DFT results

crystal, case, theory, remark, total EI cross section (10 eV) [Å²], total EI cross section (12 eV) [Å²], total EI cross section (15 eV) [Å²], total EI cross section (20 eV) [Å²], total EI cross section (30 eV) [Å²], total EI cross section (50 eV) [Å²]
gaseous Pd(hfac)2, name: bis(hexafluoroacetylacetonato)palladium, binary-encounter-Bethe (BEB) theory on Hartree-Fock orbitals with an ωB97M-V threshold, not checked against measurements; Hartree-Fock's electronic state may differ from DFT's, 0.0233, 0.332, 1.16, 4.07, 13.5, 25.3
gaseous ZrCl(NH2)3, name: triamidochlorozirconium, binary-encounter-Bethe (BEB) theory on Hartree-Fock orbitals with an ωB97M-V threshold, not checked against measurements; Hartree-Fock's electronic state may differ from DFT's, 0.0450, 0.522, 2.25, 5.62, 10.2, 14.0
gaseous ZrCl4(PMe3), name: tetrachloro(trimethylphosphine)zirconium, binary-encounter-Bethe (BEB) theory on Hartree-Fock orbitals with an ωB97M-V threshold, not checked against measurements; Hartree-Fock's electronic state may differ from DFT's, 0.0947, 0.468, 2.95, 9.46, 18.4, 25.7
gaseous Te(SiMe3)Cl, name: chloro(trimethylsilyl)tellurium, binary-encounter-Bethe (BEB) theory on Hartree-Fock orbitals with an ωB97M-V threshold, not checked against measurements, 0.635, 1.62, 3.87, 8.67, 15.0, 19.5
gaseous P(OMe)3, name: trimethoxyphosphine, binary-encounter-Bethe (BEB) theory on Hartree-Fock orbitals with an ωB97M-V threshold, not checked against measurements, 0.122, 0.436, 1.41, 4.11, 9.04, 13.7
gaseous BaI2, name: barium diiodide, binary-encounter-Bethe (BEB) theory on Hartree-Fock orbitals with an ωB97M-V threshold, "not checked against measurements; too low, as an outer core shell is left out", 1.44, 4.56, 8.41, 12.5, 16.2, 17.3
gaseous WOCl4(SMe2), name: tetrachloro(dimethyl sulfide)oxotungsten, binary-encounter-Bethe (BEB) theory on Hartree-Fock orbitals with an ωB97M-V threshold, not checked against measurements; Hartree-Fock's electronic state may differ from DFT's, 0.0426, 0.405, 2.52, 8.22, 16.6, 23.8
gaseous SnMeBr, name: bromo(methyl)tin, binary-encounter-Bethe (BEB) theory on Hartree-Fock orbitals with an ωB97M-V threshold, not checked against measurements, 0.344, 1.21, 3.04, 6.00, 9.39, 11.5
gaseous Ir(OAc)3, name: tris(acetato)iridium, binary-encounter-Bethe (BEB) theory on Hartree-Fock orbitals with an ωB97M-V threshold, not checked against measurements; Hartree-Fock's electronic state may differ from DFT's, 0.228, 0.550, 1.83, 6.16, 14.3, 22.2
gaseous GeCl2(NMe2)2, name: dichlorobis(dimethylamino)germane, binary-encounter-Bethe (BEB) theory on Hartree-Fock orbitals with an ωB97M-V threshold, not checked against measurements, 0.192, 0.680, 2.55, 7.68, 15.5, 22.1
gaseous RuF, name: ruthenium monofluoride, binary-encounter-Bethe (BEB) theory on Hartree-Fock orbitals with an ωB97M-V threshold, not checked against measurements; its ionization threshold is unsure; Hartree-Fock's electronic state may differ from DFT's, 0.189, 0.589, 1.44, 2.94, 4.88, 6.50
gaseous MoOBr, name: bromooxomolybdenum, binary-encounter-Bethe (BEB) theory on Hartree-Fock orbitals with an ωB97M-V threshold, not checked against measurements; Hartree-Fock's electronic state may differ from DFT's, 0.164, 0.526, 1.86, 4.14, 6.99, 9.12
gaseous ZnCl(acac), name: (acetylacetonato)chlorozinc, binary-encounter-Bethe (BEB) theory on Hartree-Fock orbitals with an ωB97M-V threshold, not checked against measurements, 0.112, 0.544, 2.01, 5.50, 11.2, 16.6
gaseous Te(iPr)Cl, name: chloro(isopropyl)tellurium, binary-encounter-Bethe (BEB) theory on Hartree-Fock orbitals with an ωB97M-V threshold, not checked against measurements, 0.614, 1.43, 3.22, 6.88, 11.9, 15.6
gaseous SiF3(dmp), name: (3-dimethylaminopropyl)trifluorosilane, binary-encounter-Bethe (BEB) theory on Hartree-Fock orbitals with an ωB97M-V threshold, not checked against measurements, 0.0107, 0.241, 0.968, 4.05, 10.3, 16.4
gaseous CoS2, name: cobalt disulfide, binary-encounter-Bethe (BEB) theory on Hartree-Fock orbitals with an ωB97M-V threshold, not checked against measurements; Hartree-Fock's electronic state may differ from DFT's; a ground state's spin is unsure, 0.167, 0.921, 2.74, 5.17, 8.10, 10.1